Computed values

Within r2SCAN+rVV10+SOC, Rh5CuAl6 (space group Immm) is found to have an electronic DOS in a window of about ±0.4 eV centered on the Fermi energy of 0.325 states/eV per atom.